Calculated properties

Calculations on a neutral Au vacancy (V_Au) in tetragonal RuAuZn2 (No. 123) (calculated in a cell of 32 atoms) with HSE12s yield a N(E) within ~0.4 eV of E_F of 0.308 states/eV per atom.
With DFT-PBEsol, we obtain for a (010)-oriented surface of orthorhombic MoBiO4 (No. 30) (5.4 Å thick film) a N(E) within ~0.2 eV of E_F of 0.513 states/eV per atom.
With DFT (LDA), we obtain for a Ta-on-Zr substitution (Ta_Zr) in monoclinic ZrMoS2Te2 (No. 8) (x_Ta = 25%) a N(E) within ~0.4 eV of E_F of 0.642 states/eV per atom.
With DFT-PBEsol, we obtain for a (100)-oriented surface of tetragonal Co2B (No. 140) (4.9 Å thick film) a WF of 4.31 eV.
Calculations on HfZrAu2Ge4 (P4mm) with DFT-r2SCAN yield a unit-cell edge length a of 3.904 Å and a lattice constant c of 9.436 Å.
With DFT-r2SCAN, we obtain for a neutral Te vacancy (V_Te) (site 3 of 5) in monoclinic Cu4GaTe5 (No. 8) (calculated in a cell of 30 atoms) an average outward relaxation of the first-neighbor shell around the defect of -0.771 Å and a greatest distance moved by any host atom of 3.372 Å.
Calculations on a neutral Cd vacancy (V_Cd) (site 1 of 4) in monoclinic ordered Cd0.5Hg0.125Zn0.375Se (No. 8) (32-atom supercell, elemental reference states) with optB86b-vdW (remark: doubtful: it includes the strain energy of another functional's geometry) yield an E_f of 2.75 eV.
Calculations on a Ti-on-Hf substitution (Ti_Hf) in cubic HfNiCuIn (No. 216) (1 of 8 replaced) with OFR2 (remark: doubtful: it includes the strain energy of another functional's geometry) yield a substitution energy E_sub of 0.30 eV.
Calculations on a (100) film of ScHfCu (about 8 Å thick, with Ni for the outermost Cu) with DFT-PBEsol yield a mean nearest-neighbor separation of 2.666 Å, a vertical height h between the lowest and highest atoms of 6.136 Å and a distance from a substituted site to the nearest host atom in the film of 2.541 Å.
Calculations on a (10-10)-oriented surface of trigonal BaMgAu2Zn2 (No. 164) (11.7 Å thick film) with optB88-vdW yield a WF of 3.31 eV.
Calculations on monoclinic ordered In0.25Al0.75As0.25Sb0.75 (No. 8) with DFT-r2SCAN yield a heat of formation of -0.31 eV per atom.
With DFT-HSE06, we obtain for a neutral Sb-on-Sc antisite (3-fold site) in Sc3C2Sb (P63/mmc) (36-atom cell, from the pure elements) (remark: doubtful: it includes the strain energy of another functional's geometry) an E_f of 2.18 eV.
Calculations on In5Al (Cmmm) with HSE12 (remark: doubtful) yield a N(E) within ~0.4 eV of E_F of 0.404 states/eV per atom.
Calculations on tetragonal Cd2SnS4 (No. 82) with DFT-HSE06 yield an average volume per atom of 26.2 A^3/atom.
Calculations on a (010)-oriented surface of monoclinic Hf2Ti3Ge4 (No. 14) (10.3 Å thick film) with HISS yield a computed energy band gap of 0.00 eV.
Calculations on a Pb-on-In substitution (Pb_In) in cubic CaYAgIn (No. 216) (1 of 8 replaced) with DFT (LDA) (remark: doubtful: it includes the strain energy of another functional's geometry) yield a substitution energy E_sub of -0.34 eV.
With HSE12, we obtain for a (110)-oriented surface of cubic SnPo (No. 216) (12.7 Å thick film) a computed minimum direct band gap of 1.087 eV.
With DFT-r2SCAN, we obtain for a Nb-on-Ta substitution (Nb_Ta) (next to 8 Co and 4 Ru) in tetragonal Ta2Ru3Co3 (No. 115) (1 of 8 replaced) a substitution energy E_sub of 0.25 eV.
With AM05, we obtain for cubic TiMo3 (No. 225) a heat of formation of -0.12 eV per atom.
Calculations on Se substituting for Sc in wolframite-type ScTaO4 (P2/c) (1 in 4) with DD-r2SCANH yield a computed gap between the highest occupied and lowest unoccupied levels of 2.817 eV and a cell spin magnetic moment of 1 Bohr magnetons.
Calculations on a neutral Ag vacancy (site 6 of 7) in AuAg12Sn3 (Amm2) (32-atom cell, from the pure elements) with PET-OMAD-S (machine-learned potential) yield an E_f of 0.72 eV.
Calculations on a (100)-oriented surface of tetragonal Cs2CuAuBr6 (No. 139) (15.1 Å thick film) with DFT-HSE06 yield an ionization energy of 6.53 eV.
With DFT-HSE06, we obtain for tetragonal Fr5AuBr4 (No. 139) a heat of formation of -1.55 eV per atom.
With DFT-PBEsol, we obtain for a neutral F vacancy (V_F) (next to 2 Cd) in orthorhombic CsK2CdF5 (No. 71) (36-atom supercell, elemental reference states) an E_f of 5.04 eV.
Calculations on a (100)-oriented surface of orthorhombic Rb2VCl3F (No. 71) (4.2 Å thick film) with DFT-PBEsol (remark: not the ground state) yield a specific surface energy of 0.27 J m⁻².
With DFT-r2SCAN, we obtain for orthorhombic Mg5In6Al (No. 71) a N(E) within ~0.4 eV of E_F of 0.379 states/eV per atom.
With DFT (LDA), we obtain for rhombohedral RbScTe2 (No. 166) a harmonic mean of the directional hole effective masses of 0.277 m_0.
With DFT-r2SCAN, we obtain for orthorhombic LaO2 (No. 38) an average volume per atom of 15.5 A^3/atom.
With SevenNet-l3i5 (machine-learned potential), we obtain for a (110)-oriented surface of tetragonal Hf3Mn2Pd (No. 123) (6.7 Å thick film) a specific surface energy of 1.46 J m⁻².
Calculations on a (11-20)-oriented surface of trigonal Ta3Cu2Al3 (No. 156) (10.9 Å thick film) with HISS yield a WF of 4.42 eV.
Calculations on a Ta-on-Ca substitution (Ta_Ca) in orthorhombic CaZrO3 (x_Ta = 25%) with DFT-r2SCAN yield a cell spin magnetic moment of 1 Bohr magnetons and a largest single-site spin moment (m_max) of 0.332 Bohr magnetons.
Calculations on orthorhombic K4IBrCl2F4 (No. 38) with PET-MAD-S 1.6 (machine-learned potential) yield a heat of formation of -2.06 eV per atom.